bare GaN(10-10), surface Ga atom (bonded to 3 N, and to Cl of the adsorbate; 0.1 Å below the adsorbate-free surface's top heavy atom; Ga-N 1.88 to 1.97 Å, Ga-adsorbate Cl 2.52 Å) beside intact adsorbed Si2Cl6, coverage 1.01 per nm²
functional: r²SCAN on r²SCAN+rVV10 geometries
remark: partly dissociated, with a bond stretched by over 18%; at best metastable, as a reacted form is lower
Bader charge of Ga (ground state): 1.59 e
Bader charge of Ga (with the core hole, counting its charge): 1.86 e